Relaxed structures from a DFT study of these cases:
- N on O's site with added F near the interface of amorphous SiO2 on amorphous InGaZnO4 (model 2)
- N on O's site near the interface of amorphous SiO2 on amorphous InGaZnO4 (model 2)

They can include metastable forms and reference structures, such as a clean host or a free molecule. Learned potentials proposed many of the starting structures, and made any amorphous part.

A periodic cell (Ga20In20NO149Si35Zn20, charge +5), relaxed in HSE06:
245
Lattice="11 0 0 0 11 0 0 0 26.7144" pbc="T T T"
O 1.369 7.102 0.038
In 10.937 9.31 0.017
Zn 8.904 1.315 0.124
O 6.961 1.592 0.292
Zn 10.649 3.676 0.434
O 7.085 4.096 0.556
O 6.567 7.05 0.637
O 6.863 9.614 0.701
Ga 2.55 10.735 0.945
Zn 2.871 7.923 1.032
O 9.652 10.796 1.091
Zn 6.003 0.242 1.248
O 9.92 8.067 1.321
Zn 2.404 2.832 1.526
Zn 0.07 6.526 1.593
O 4.16 0.172 1.688
O 9.571 2.67 1.789
O 0.952 4.44 1.813
O 1.595 9.328 1.794
O 9.034 5.507 1.938
O 3.936 6.626 1.864
O 1.659 1.116 1.996
Zn 10.717 1.011 2.135
In 8.444 9.354 2.091
In 7.83 3.604 2.506
In 5.789 6.865 2.582
O 3.463 3.589 2.865
In 2.794 5.51 3.18
O 6.264 10.488 3.238
O 1.188 6.944 3.302
O 7.55 7.784 3.32
Ga 4.46 10.376 3.351
O 6.701 2.187 3.471
In 10.976 3.721 3.467
Ga 8.57 6.136 3.641
Ga 1.621 8.781 3.617
Zn 4.801 2.515 3.714
O 6.727 5.276 3.675
O 3.516 8.881 3.826
O 0.088 1.783 4.014
O 8.737 10.443 3.97
Zn 1.844 0.948 4.064
O 3.759 0.8 4.311
O 9.21 4.335 4.303
Ga 7.198 0.624 4.484
O 0.837 10.178 4.647
O 4.251 6.314 4.667
O 9.681 7.076 4.794
O 1.493 4.655 4.908
Zn 8.532 8.663 4.866
Zn 10.12 0.414 4.979
Ga 5.695 5.199 5.339
O 4.578 3.614 5.406
In 0.469 6.47 5.569
Ga 3.665 7.834 5.6
O 1.77 8.085 5.678
O 8.584 1.484 5.766
Ga 2.785 3.656 5.882
O 6.059 0.717 5.953
O 2.227 1.904 6.12
In 8.91 3.495 6.21
In 3.977 0.341 6.344
O 4.606 9.267 6.327
O 6.868 4.097 6.508
O 6.342 6.597 6.469
O 7.961 9.165 6.548
Ga 0.921 9.664 6.558
Zn 5.951 2.469 6.749
O 10.819 0.243 6.935
Zn 6.23 8.486 6.969
O 9.098 5.267 7.335
Ga 0.882 1.709 7.391
O 10.656 3.078 7.404
O 2.41 10.337 7.431
O 3.718 7.146 7.491
Zn 8.92 0.7 7.57
O 3.043 4.151 7.631
O 0.978 6.185 7.635
Ga 7.342 5.667 7.667
O 10.736 8.58 7.731
O 4.767 1.432 8.046
Ga 8.889 8.701 8.027
Ga 2.714 5.83 8.196
Zn 10.74 4.782 8.298
In 3.655 9.01 8.467
O 7.636 1.878 8.705
Zn 3.539 2.668 8.835
O 7.966 7.335 8.904
O 5.733 9.278 8.93
O 8.4 10.299 8.879
In 6.311 0.297 8.995
O 1.752 1.853 9.022
Ga 0.45 7.563 9.194
O 7.005 4.933 9.384
O 10.456 6.079 9.766
O 2.222 8.195 9.795
O 2.44 5.711 10.046
O 10.052 1.234 10.121
Ga 8.677 5.651 10.076
Ga 8.519 2.275 10.294
O 3.546 10.482 10.309
O 4.209 3.644 10.402
Zn 9.606 10.365 10.441
Ga 0.755 1.746 10.517
Ga 5.585 4.897 10.564
O 5.088 6.708 10.613
In 6.745 8.186 10.602
O 10.845 8.798 10.591
N 4.492 0.257 10.663
O 9.15 3.927 10.812
Ga 2.636 4.262 11.17
Ga 3.337 6.985 11.151
O 8.099 6.672 11.514
In 1.627 9.562 11.492
O 7.475 1.484 11.635
O 1.185 3.242 11.554
O 8.444 9.353 11.615
O 4.366 0.845 11.698
O 1.12 0.554 11.853
Zn 10.514 4.294 12.21
O 5.848 9.228 12.212
O 6.106 4.495 12.31
In 9.871 7.846 12.346
O 3.031 8.288 12.395
O 3.139 5.367 12.58
O 0.02 6.093 12.671
In 7.288 10.656 12.792
Zn 7.181 2.869 12.925
In 7.427 5.86 13.289
O 0.455 8.993 13.285
In 1.302 1.649 13.63
In 4.294 9.548 13.558
O 8.559 4.188 13.752
Zn 1.481 6.163 13.783
In 4.515 4.426 13.887
O 2.466 10.619 13.945
O 10.805 3.08 13.966
O 8.725 0.19 14.108
O 8.654 7.325 14.06
O 5.627 0.044 14.162
O 5.77 2.687 14.26
O 2.782 2.947 14.38
O 5.673 6.201 14.384
Si 1.173 9.78 14.501
Si 9.639 3.712 14.921
O 0.185 0.009 14.99
Si 5.596 1.324 15.162
O 2.457 6.33 15.32
O 4.236 8.234 15.38
Si 9.569 10.698 15.355
Si 5.559 7.254 15.637
Si 8.43 7.899 15.563
O 6.825 8.253 15.638
O 1.632 8.829 15.694
O 9.462 9.114 15.655
O 8.798 2.716 15.823
Si 3.266 2.719 15.932
O 10.2 4.89 15.895
O 4.19 1.405 15.96
O 4.22 4.072 16.141
Si 2.733 7.709 16.062
O 6.742 1.163 16.248
O 8.643 6.791 16.68
O 9.183 0.373 16.752
Si 8.171 1.611 16.815
O 2.059 2.561 16.936
O 5.344 6.346 16.93
Si 9.634 5.643 17.252
Si 4.948 4.853 17.431
O 2.942 7.715 17.625
O 6.261 4.052 17.843
O 0.395 1.06 18.236
O 8.782 4.656 18.164
O 10.745 6.342 18.168
O 8.006 2.173 18.295
Si 1.661 2.06 18.434
O 3.848 4.909 18.575
Si 7.615 3.686 18.682
O 2.876 1.256 19.157
O 1.246 3.382 19.236
Si 2.785 8.09 19.198
O 9.874 9.938 19.26
O 3.206 9.621 19.433
Si 10.789 0.26 19.514
Si 0.029 6.775 19.724
O 1.282 7.78 19.658
O 3.743 7.113 20.031
Si 3.908 5.518 20.096
Si 2.68 10.969 20.156
O 7.44 3.781 20.257
O 9.903 1.306 20.382
O 9.852 7.615 20.447
O 1.094 10.838 20.388
Si 1.298 4.16 20.648
O 0.286 5.418 20.573
Si 9.373 9.146 20.614
O 5.356 5.268 20.668
O 2.774 4.755 20.933
O 7.784 9.145 20.95
Si 6.545 4.497 21.387
O 3.387 0.201 21.58
Si 9.39 0.734 21.807
O 0.991 3.064 21.795
O 9.912 10.151 21.831
O 7.778 0.629 21.912
O 7.393 5.616 22.139
O 5.635 10 22.111
Si 7.229 10.103 22.152
O 5.919 3.349 22.323
Si 4.404 10.802 22.758
O 9.992 1.711 22.944
Si 0.42 2.44 23.146
O 9.622 5.069 23.343
O 8.905 7.481 23.345
Si 8.274 5.982 23.418
O 4.99 1.125 23.479
Si 5.349 2.676 23.636
O 7.76 9.758 23.66
O 3.71 9.882 23.905
O 1.313 1.346 23.979
O 3.956 3.387 24.145
O 0.453 3.61 24.272
O 0.913 6.151 24.337
Si 8.832 8.75 24.328
Si 10.747 5.039 24.458
O 6.45 2.887 24.823
O 7.473 5.694 24.765
O 3.174 7.428 24.827
O 10.2 9.38 24.855
Si 3.944 8.835 25.097
O 5.528 8.536 25.294
Si 2.066 6.425 25.424
Si 1.095 1.41 25.575
Si 3.436 3.571 25.638
O 8.126 8.162 25.717
O 2.785 5.019 25.891
O 10.142 5.119 25.998
O 10.677 1.946 26.17
O 2.291 2.466 26.188
O 1.356 10.951 26.235
Si 6.277 2.974 26.414
Si 6.67 8.374 26.391
In 8.197 5.845 26.639
O 3.448 9.354 26.553
O 4.663 3.195 26.677

A periodic cell (Ga20In20NO149Si35Zn20, charge +6, net moment 1 μB), relaxed in HSE06:
245
Lattice="11 0 0 0 11 0 0 0 26.7144" pbc="T T T"
O 1.421 7.066 0.003
O 7 1.513 0.078
Zn 10.623 3.583 0.417
O 7.205 4.039 0.451
O 6.681 7.034 0.59
Zn 5.816 0.186 0.714
O 6.798 9.556 0.854
O 9.709 10.703 0.916
Zn 2.911 7.948 0.953
Ga 2.56 10.775 0.953
O 9.995 7.983 1.259
Zn 2.286 2.846 1.481
Zn 0.137 6.429 1.536
O 4.229 0.2 1.711
O 1.6 9.326 1.679
O 9.546 2.622 1.812
O 0.864 4.412 1.785
O 3.97 6.661 1.775
O 1.587 1.103 1.988
O 9.017 5.549 2.007
In 8.601 9.29 2.079
Zn 10.526 0.889 2.269
O 3.57 3.671 2.539
In 7.836 3.713 2.462
In 5.819 6.929 2.466
In 2.871 5.495 3.106
O 6.549 2.269 3.23
O 1.265 6.965 3.246
O 7.519 7.904 3.369
Ga 4.489 10.495 3.406
In 10.906 3.658 3.473
Ga 1.627 8.798 3.478
O 8.929 10.87 3.505
O 6.733 5.365 3.571
Zn 4.667 2.654 3.685
Ga 8.589 6.228 3.738
O 3.481 9.008 3.763
O 6.259 10.444 3.845
Zn 1.78 0.881 3.987
Ga 7.427 0.866 3.985
O 0.074 1.75 4.135
O 3.708 0.916 4.337
O 9.107 4.236 4.319
O 4.285 6.516 4.524
O 0.857 10.1 4.554
O 1.539 4.576 4.666
O 9.717 6.916 4.967
Zn 6.936 8.918 4.985
Zn 10.001 0.408 5.109
Ga 5.671 5.412 5.161
O 4.389 3.907 5.255
In 0.615 6.395 5.346
Ga 3.728 8.009 5.532
O 8.229 1.495 5.583
O 1.826 8.014 5.777
O 4.888 9.402 6.013
Ga 2.642 3.936 6.133
O 6.554 6.934 6.101
In 8.755 3.458 6.245
In 3.861 0.337 6.343
O 6.779 4.356 6.363
O 2.344 2.106 6.462
Ga 0.911 9.588 6.472
O 7.721 9.682 6.625
O 10.876 0.144 6.818
Zn 5.363 3.184 6.911
O 5.463 1.314 7.047
Zn 7.322 0.598 7.074
O 10.574 3.059 7.202
O 1.577 5.366 7.169
O 2.463 10.203 7.333
Ga 0.743 1.664 7.369
Ga 7.324 5.902 7.437
O 4.074 7.297 7.383
Zn 5.984 8.42 7.402
O 8.977 5.099 7.665
O 10.647 8.572 7.723
O 3.767 4.207 7.785
Ga 8.817 8.934 7.905
Zn 10.898 4.772 8.077
Ga 3.059 6.02 8.251
O 7.919 7.413 8.568
O 7.505 1.716 8.705
In 3.488 8.996 8.68
Zn 3.346 2.583 8.824
O 1.567 1.916 9.019
O 6.765 5.18 9.149
O 5.521 9.236 9.114
O 2.121 7.49 9.158
Ga 0.324 7.722 9.274
O 8.2 9.948 9.374
O 4.281 0.785 9.455
O 10.612 6.047 9.603
Ga 8.636 5.668 9.687
In 6.381 0.329 9.857
Ga 8.627 2.307 10.053
O 3.862 5.799 10.111
O 10.112 1.231 10.174
O 2.683 10.436 10.157
Ga 5.477 4.623 10.274
N 3.47 0.47 10.465
O 4.183 3.276 10.466
O 9.178 4.006 10.459
Ga 0.74 1.913 10.628
In 7.109 8.45 10.62
Zn 9.674 10.399 10.583
O 0.023 8.888 10.7
O 1.212 3.637 11.236
Ga 2.892 4.313 11.21
O 8.39 6.753 11.246
O 7.518 1.605 11.389
Zn 10.657 4.86 11.466
Ga 4.033 6.941 11.643
O 6.117 10.187 11.609
O 3.855 0.606 11.655
O 5.783 7.364 11.879
In 1.563 9.774 11.862
O 6.132 4.521 11.962
O 3.264 8.522 12.036
O 8.663 9.478 12.021
O 1.032 0.862 12.114
In 9.88 7.859 12.53
O 3.204 5.502 12.565
Zn 7.093 3.051 12.726
O 10.988 6.137 12.803
In 7.561 0.06 12.928
In 7.148 6.043 12.94
In 4.515 9.872 13.001
O 0.471 8.98 13.476
O 8.343 4.338 13.689
In 0.981 1.793 13.928
O 6.352 1.775 13.903
O 2.594 10.386 13.915
O 9.207 0.655 14.008
O 8.476 7.248 14.066
O 10.801 3.421 14.213
O 5.896 10.398 14.418
O 2.728 2.966 14.459
In 3.71 5.008 14.459
Zn 0.504 5.625 14.533
O 5.544 6.047 14.466
Si 1.331 9.7 14.647
Si 9.363 3.876 14.856
Si 5.857 0.88 15.137
O 0.4 10.993 15.147
O 9.169 9.349 15.325
Si 9.711 10.861 15.294
O 2.182 6.121 15.428
O 4.094 7.884 15.545
Si 8.306 7.998 15.497
O 4.361 1.225 15.66
Si 5.505 7.091 15.738
O 6.708 8.135 15.738
O 8.602 2.88 15.829
O 9.992 5.122 15.825
Si 3.423 2.488 15.877
O 1.587 8.693 15.852
O 4.319 3.868 16.2
Si 2.637 7.522 16.201
O 6.83 0.989 16.405
O 9.368 0.543 16.692
Si 8.231 1.667 16.835
O 8.852 7.202 16.766
O 2.255 2.247 16.912
O 5.448 6.12 17.022
Si 9.536 5.848 17.28
Si 4.992 4.663 17.54
O 2.79 7.433 17.763
O 6.202 3.772 18.027
O 8.535 4.875 18.032
O 0.518 0.879 18.231
O 10.76 6.25 18.223
O 8.225 2.245 18.319
Si 1.781 1.876 18.428
O 3.809 4.792 18.588
Si 7.672 3.7 18.724
O 2.981 1.093 19.183
O 1.362 3.241 19.164
Si 2.76 7.932 19.314
O 9.942 9.795 19.252
Si 10.868 0.113 19.509
O 3.235 9.456 19.47
Si 0.032 6.648 19.799
O 1.269 7.67 19.834
Si 3.934 5.381 20.117
O 3.745 6.971 20.127
Si 2.738 10.824 20.186
O 9.984 1.196 20.327
O 7.651 3.846 20.306
O 1.152 10.701 20.414
O 9.829 7.478 20.489
Si 1.355 3.999 20.598
O 0.318 5.243 20.552
O 5.434 5.158 20.558
Si 9.394 9.035 20.613
O 7.802 9.068 20.932
O 2.82 4.591 20.956
Si 6.614 4.47 21.378
O 3.432 0.119 21.597
Si 9.421 0.662 21.744
O 1.017 2.891 21.713
O 7.804 0.587 21.78
O 9.927 10.071 21.808
O 5.677 9.941 22.108
Si 7.267 10.074 22.104
O 5.941 3.269 22.21
O 7.327 5.613 22.222
Si 4.465 10.76 22.762
O 9.994 1.634 22.899
Si 0.425 2.362 23.093
O 8.873 7.536 23.321
O 9.623 5.13 23.352
Si 8.271 6.034 23.441
O 5.064 1.085 23.475
Si 5.393 2.652 23.56
O 7.825 9.841 23.629
O 1.336 1.304 23.94
O 3.761 9.865 23.916
O 3.994 3.349 24.078
O 0.443 3.579 24.164
O 0.984 6.102 24.314
Si 8.887 8.818 24.291
Si 10.786 5.016 24.422
O 6.531 2.949 24.693
O 7.51 5.812 24.821
O 10.313 9.363 24.757
O 3.246 7.427 24.87
Si 4.016 8.836 25.109
O 5.61 8.572 25.301
Si 2.135 6.383 25.401
Si 1.138 1.383 25.533
Si 3.502 3.529 25.586
O 8.209 8.346 25.739
O 2.869 4.985 25.853
O 10.209 5.073 25.983
O 10.708 1.917 26.104
O 2.329 2.45 26.142
O 1.438 10.937 26.192
Si 6.368 2.963 26.287
Si 6.746 8.392 26.401
O 4.758 3.124 26.57
In 0.006 9.258 26.646
O 3.578 9.419 26.566
Zn 8.952 1.21 26.702
In 8.311 5.837 26.654

A periodic cell (Ga20In20O150Si35Zn20), relaxed in r2SCAN:
245
Lattice="11 0 0 0 11 0 0 0 26.7144" pbc="T T T"
O 1.357 7.121 0.012
In 10.995 9.167 0.01
Zn 8.886 1.199 0.146
O 6.943 1.551 0.133
In 8.29 5.967 0.115
Zn 10.554 3.565 0.547
O 7.137 4.096 0.534
O 6.582 7.154 0.686
O 6.839 9.736 0.738
O 9.72 10.649 1.049
Ga 2.554 10.702 0.955
O 9.78 7.807 1.108
Zn 2.829 7.866 1.136
Zn 6.108 0.43 1.505
Zn 2.239 2.797 1.582
O 4.198 0.1 1.67
O 9.409 2.449 1.685
Zn 0.016 6.371 1.694
O 3.943 6.511 1.751
O 1.52 9.287 1.755
O 0.853 4.305 1.884
O 1.618 1.033 1.974
O 9.08 5.388 2.051
In 8.45 9.241 2.061
Zn 10.66 0.952 2.181
In 7.808 3.51 2.542
O 3.578 3.52 2.643
In 5.723 6.889 2.665
O 6.611 1.896 3.145
In 2.868 5.397 3.155
O 1.216 6.885 3.207
O 7.567 7.701 3.326
Ga 4.436 10.293 3.343
O 6.241 10.287 3.369
O 6.694 5.181 3.624
Ga 1.58 8.709 3.612
Zn 4.768 2.411 3.669
O 3.489 8.772 3.699
In 10.996 3.815 3.8
Ga 8.519 6.008 3.761
O 8.764 10.396 3.883
O 0.083 1.767 3.988
Zn 1.825 0.912 4.076
O 3.723 0.716 4.284
O 8.998 4.15 4.407
Ga 7.177 0.548 4.481
O 4.38 6.335 4.54
O 0.828 10.138 4.606
O 9.632 7.025 4.849
Zn 8.535 8.633 4.843
O 1.755 4.634 4.913
Zn 10.116 0.373 4.955
O 4.581 3.6 5.226
Ga 5.721 5.107 5.309
Ga 3.693 7.777 5.515
In 0.481 6.363 5.576
O 1.792 8.031 5.609
O 8.554 1.372 5.695
O 6.001 0.862 5.875
Ga 2.899 3.554 5.923
O 2.274 1.816 6.125
O 4.634 9.223 6.22
In 4.027 0.335 6.369
In 8.853 3.357 6.44
O 6.434 6.605 6.354
O 7.991 9.234 6.516
Ga 0.927 9.621 6.525
O 6.775 4.053 6.568
O 10.818 0.194 6.882
Zn 6.271 8.507 6.976
Zn 6.221 2.275 7.195
O 10.835 3.164 7.242
Ga 0.868 1.652 7.36
O 3.778 7.017 7.373
O 2.428 10.264 7.423
Zn 8.723 0.49 7.495
O 3.183 4.044 7.665
O 9.028 5.119 7.67
Ga 7.254 5.631 7.65
O 1.064 6.172 7.675
O 10.791 8.499 7.663
Ga 8.95 8.667 7.982
O 4.775 1.283 8.18
Ga 2.79 5.727 8.169
Zn 10.85 4.756 8.328
O 7.898 2.137 8.367
In 3.682 8.877 8.351
O 7.978 7.313 8.833
Zn 3.551 2.54 8.905
O 5.66 9.141 8.904
O 8.512 10.196 8.881
O 1.743 1.788 8.983
Ga 0.534 7.541 9.168
O 6.944 4.93 9.371
In 5.897 0.255 9.782
O 10.543 6.09 9.792
O 2.322 8.209 9.799
O 10.047 1.271 9.885
Ga 8.718 5.653 9.895
O 2.473 5.678 10.016
Ga 8.542 2.339 10.109
O 4.253 3.647 10.365
Zn 9.676 10.415 10.398
Ga 0.709 1.718 10.46
Ga 5.569 4.929 10.545
In 6.789 8.219 10.541
O 10.908 8.794 10.535
O 5.093 6.731 10.613
O 9.184 3.973 10.72
O 3.417 1.113 11.14
Ga 2.671 4.202 11.141
Ga 3.335 6.997 11.104
O 3.541 10.631 11.279
O 8.16 6.674 11.416
O 1.138 3.264 11.456
In 1.605 9.597 11.515
O 8.526 9.375 11.579
O 7.744 1.641 11.678
O 0.762 0.513 11.841
Zn 10.53 4.38 12.104
O 6.134 4.544 12.286
In 9.897 7.846 12.268
O 3.444 1.767 12.378
O 5.971 9.02 12.358
O 3.154 5.359 12.524
O 2.926 8.156 12.476
In 7.297 10.715 12.628
O 0.073 6.133 12.658
Zn 7.303 2.986 12.899
In 7.406 5.973 13.202
O 0.424 8.988 13.323
In 4.235 9.718 13.267
In 1.505 1.786 13.384
Zn 1.647 6.369 13.616
O 8.611 4.32 13.75
In 4.532 4.431 13.807
O 10.845 3.089 13.91
O 2.389 10.676 13.947
O 5.608 0.157 14
O 8.676 7.367 14.047
O 8.581 0.036 14.191
O 5.864 2.792 14.245
O 2.759 3.211 14.449
O 5.662 6.225 14.381
Si 1.113 9.836 14.52
Si 9.699 3.736 14.856
Si 5.597 1.39 15.044
O 0.09 10.975 15.077
O 2.465 6.399 15.29
O 4.231 8.323 15.37
Si 9.507 10.642 15.405
Si 5.527 7.325 15.585
Si 8.419 7.878 15.559
O 6.832 8.269 15.656
O 1.623 8.899 15.725
O 4.174 1.48 15.832
O 8.802 2.745 15.758
O 9.443 9.07 15.829
Si 3.3 2.83 15.922
O 10.275 4.849 15.923
Si 2.748 7.786 16.014
O 6.691 1.215 16.205
O 4.311 4.114 16.196
O 8.61 6.703 16.642
Si 8.134 1.659 16.745
O 9.115 0.397 16.782
O 5.322 6.454 16.93
O 2.143 2.635 16.987
Si 9.672 5.631 17.224
Si 4.989 4.956 17.43
O 2.929 7.747 17.608
O 6.335 4.231 17.892
O 10.76 6.404 18.139
O 0.439 1.103 18.217
O 7.962 2.23 18.24
O 8.899 4.657 18.24
Si 1.701 2.111 18.44
O 3.89 4.959 18.596
Si 7.66 3.743 18.692
O 2.895 1.307 19.212
Si 2.787 8.126 19.165
O 9.89 9.971 19.231
O 1.253 3.424 19.25
O 3.204 9.661 19.432
Si 10.799 0.302 19.473
Si 0.034 6.814 19.695
O 1.288 7.825 19.67
O 3.752 7.169 20.03
Si 3.934 5.573 20.104
Si 2.68 -0.001 20.179
O 9.903 1.353 20.333
O 7.46 3.815 20.28
O 9.85 7.652 20.427
O 1.087 10.875 20.383
O 0.293 5.462 20.564
Si 9.377 9.188 20.589
Si 1.311 4.204 20.66
O 5.38 5.339 20.706
O 2.788 4.811 20.939
O 7.783 9.195 20.922
Si 6.526 4.481 21.419
O 3.379 0.199 21.613
O 7.772 0.685 21.841
Si 9.39 0.787 21.766
O 1.01 3.093 21.794
O 9.917 10.204 21.795
O 5.64 10.03 22.12
Si 7.236 10.157 22.136
O 5.811 3.292 22.241
O 7.341 5.524 22.3
Si 4.396 10.8 22.804
O 9.989 1.761 22.9
Si 0.436 2.454 23.153
O 8.799 7.516 23.328
O 9.62 5.107 23.416
O 4.984 1.122 23.523
Si 8.256 5.992 23.536
Si 5.316 2.694 23.636
O 7.822 9.858 23.621
O 1.312 1.331 23.948
O 3.694 9.858 23.917
O 3.914 3.39 24.132
O 0.47 3.617 24.264
O 0.911 6.142 24.349
Si 8.826 8.79 24.331
Si 10.751 5.026 24.537
O 6.468 2.989 24.743
O 3.196 7.391 24.79
O 10.258 9.31 24.805
O 7.537 5.772 24.931
Si 3.93 8.808 25.131
O 5.526 8.584 25.301
Si 2.075 6.418 25.437
Si 1.103 1.363 25.57
Si 3.432 3.547 25.663
O 8.081 8.32 25.709
O 2.772 5 25.896
O 10.67 1.888 26.118
O 10.175 5.057 26.07
O 2.296 2.428 26.165
O 1.407 10.898 26.178
Si 6.333 3 26.367
Si 6.649 8.482 26.445
O 4.71 3.192 26.614
O 3.403 9.273 26.578

A periodic cell (Ga20In20O150Si35Zn20), relaxed in r2SCAN:
245
Lattice="11 0 0 0 11 0 0 0 26.7144" pbc="T T T"
In 8.241 5.946 0.034
In 10.989 9.225 0.026
Zn 8.878 1.227 0.127
O 6.921 1.554 0.139
Zn 10.554 3.602 0.539
O 7.105 4.102 0.508
O 6.568 7.15 0.673
O 6.858 9.742 0.712
Ga 2.548 10.712 0.968
O 9.711 10.707 1.069
Zn 2.786 7.858 1.156
O 9.807 7.904 1.152
Zn 6.099 0.417 1.497
O 9.392 2.475 1.641
Zn 2.263 2.807 1.593
O 4.191 0.112 1.68
Zn 0.003 6.415 1.657
O 3.961 6.525 1.73
O 1.511 9.314 1.766
O 0.87 4.281 1.871
O 9.084 5.442 1.932
O 1.617 1.052 1.99
In 8.453 9.289 2.067
Zn 10.655 1.023 2.189
In 7.795 3.521 2.493
O 3.609 3.523 2.658
In 5.721 6.913 2.661
O 1.286 6.885 3.09
O 6.634 1.901 3.155
In 2.913 5.415 3.153
O 7.554 7.739 3.299
Ga 4.428 10.291 3.349
O 6.237 10.293 3.339
O 6.713 5.212 3.596
Ga 8.546 6.057 3.641
Ga 1.56 8.687 3.614
Zn 4.79 2.404 3.674
O 3.474 8.775 3.705
In 0.09 3.891 3.83
O 8.756 10.442 3.917
O 0.08 1.814 4.008
Zn 1.819 0.918 4.082
O 8.998 4.172 4.22
O 3.725 0.717 4.295
Ga 7.188 0.541 4.475
O 4.429 6.348 4.534
O 0.827 10.137 4.611
O 9.704 7.09 4.665
Zn 8.559 8.632 4.829
O 1.913 4.67 4.938
Zn 10.124 0.406 4.984
O 4.687 3.572 5.263
Ga 5.784 5.108 5.311
Ga 3.664 7.757 5.511
In 0.411 6.279 5.627
O 1.746 7.975 5.573
O 8.575 1.418 5.776
O 6.028 0.825 5.867
Ga 2.992 3.551 5.937
O 2.292 1.834 6.129
In 8.958 3.454 6.207
O 4.631 9.201 6.198
In 4.047 0.312 6.371
O 6.436 6.559 6.393
O 7.994 9.153 6.507
Ga 0.933 9.591 6.513
O 6.895 4.024 6.571
O 10.847 0.189 6.894
Zn 6.262 8.466 6.947
Zn 6.275 2.273 7.145
O 9.17 5.259 7.314
Ga 0.9 1.652 7.367
O 10.742 3.078 7.366
O 3.747 7.016 7.361
O 2.437 10.233 7.406
Zn 8.836 0.607 7.597
Ga 7.394 5.638 7.639
O 3.236 4.023 7.689
O 1.062 6.138 7.715
O 10.802 8.476 7.657
Ga 8.958 8.65 7.976
O 4.815 1.252 8.158
Ga 2.797 5.703 8.168
Zn 10.781 4.74 8.333
In 3.706 8.873 8.358
O 7.635 1.903 8.655
Zn 3.606 2.495 8.918
O 8.026 7.279 8.857
O 5.699 9.114 8.856
O 8.547 10.191 8.862
O 1.778 1.767 8.988
Ga 0.535 7.511 9.165
O 7.054 4.909 9.366
In 6.137 0.283 9.655
O 10.509 6.061 9.781
O 2.334 8.189 9.796
O 10.038 1.283 9.882
O 2.49 5.65 10.016
Ga 8.71 5.689 10.045
Ga 8.536 2.335 10.228
Ga 0.716 1.715 10.447
O 4.312 3.636 10.356
Zn 9.688 10.405 10.403
Ga 5.632 4.918 10.525
O 10.91 8.766 10.535
O 5.115 6.713 10.573
In 6.767 8.255 10.55
O 9.19 3.978 10.796
O 3.441 1.072 11.135
Ga 2.721 4.17 11.132
Ga 3.356 6.973 11.087
O 3.53 10.601 11.311
O 1.165 3.257 11.445
O 8.13 6.719 11.482
In 1.606 9.58 11.506
O 8.531 9.385 11.583
O 0.755 0.504 11.825
O 7.769 1.64 11.793
Zn 10.586 4.379 12.146
O 6.149 4.563 12.294
In 9.888 7.878 12.315
O 3.448 1.762 12.361
O 5.973 8.967 12.417
O 3.171 5.348 12.51
O 2.92 8.119 12.474
O 0.078 6.161 12.65
In 7.274 10.698 12.644
Zn 7.299 3.009 12.964
In 7.39 5.993 13.259
O 0.441 8.993 13.331
In 4.227 9.708 13.273
In 1.514 1.782 13.363
Zn 1.684 6.449 13.561
O 8.59 4.341 13.813
In 4.519 4.444 13.822
O 10.839 3.104 13.891
O 5.581 0.168 13.997
O 2.381 10.692 13.964
O 8.681 7.378 14.085
O 8.556 10.913 14.228
O 5.834 2.807 14.266
O 2.75 3.2 14.445
O 5.646 6.228 14.416
Si 1.11 9.847 14.537
Si 9.701 3.726 14.872
Si 5.574 1.393 15.049
O 0.067 10.957 15.103
O 2.467 6.41 15.262
O 4.229 8.334 15.397
Si 9.496 10.587 15.447
Si 5.52 7.332 15.62
Si 8.42 7.86 15.606
O 6.834 8.26 15.7
O 1.623 8.904 15.734
O 8.833 2.692 15.751
O 4.161 1.482 15.853
Si 3.277 2.827 15.925
O 9.467 9.024 15.912
O 10.287 4.817 15.954
Si 2.74 7.782 16.017
O 6.686 1.207 16.187
O 4.277 4.12 16.202
Si 8.128 1.631 16.743
O 8.585 6.651 16.655
O 9.088 0.356 16.811
O 2.111 2.624 16.98
O 5.299 6.455 16.958
Si 9.666 5.601 17.244
Si 4.972 4.949 17.436
O 2.896 7.72 17.613
O 6.327 4.222 17.869
O 0.404 1.105 18.225
O 7.94 2.209 18.232
O 10.739 6.393 18.157
O 8.897 4.621 18.257
Si 1.672 2.109 18.437
O 3.879 4.941 18.607
Si 7.639 3.721 18.683
O 2.865 1.301 19.209
O 1.237 3.43 19.241
Si 2.758 8.118 19.166
O 9.864 9.963 19.246
O 3.176 9.656 19.418
Si 10.77 0.297 19.48
Si 0.013 6.808 19.711
O 1.26 7.828 19.679
O 3.72 7.162 20.034
Si 3.916 5.569 20.109
Si 2.653 10.99 20.172
O 9.874 1.343 20.345
O 7.42 3.786 20.266
O 9.827 7.643 20.443
O 1.061 10.867 20.383
O 0.283 5.458 20.578
Si 9.356 9.179 20.605
Si 1.298 4.196 20.659
O 5.367 5.356 20.704
O 2.776 4.799 20.946
O 7.762 9.188 20.939
Si 6.518 4.495 21.402
O 3.353 0.18 21.607
Si 9.372 0.779 21.783
O 0.997 3.07 21.777
O 9.898 10.194 21.812
O 7.755 0.676 21.871
O 5.618 10.026 22.131
O 7.375 5.553 22.225
Si 7.214 10.148 22.155
O 5.805 3.328 22.251
Si 4.371 10.802 22.803
O 9.982 1.754 22.91
Si 0.432 2.448 23.148
O 8.833 7.518 23.323
O 9.63 5.104 23.377
O 4.954 1.14 23.494
Si 8.27 5.995 23.484
Si 5.293 2.707 23.628
O 7.792 9.834 23.64
O 1.311 1.331 23.948
O 3.678 9.877 23.936
O 3.895 3.407 24.127
O 0.481 3.627 24.242
O 0.913 6.154 24.326
Si 8.824 8.784 24.337
Si 10.755 5.034 24.506
O 6.445 2.974 24.739
O 3.192 7.406 24.791
O 10.233 9.347 24.825
O 7.508 5.746 24.852
Si 3.921 8.821 25.146
O 5.519 8.601 25.304
Si 2.063 6.435 25.428
Si 1.094 1.379 25.569
Si 3.41 3.562 25.657
O 8.078 8.263 25.701
O 2.756 5.016 25.893
O 10.161 5.071 26.029
O 10.66 1.911 26.098
O 2.281 2.443 26.165
O 1.4 10.919 26.192
Si 6.302 2.99 26.359
Si 6.648 8.477 26.439
O 4.684 3.195 26.609
O 3.391 9.276 26.594
O 1.334 7.135 26.709
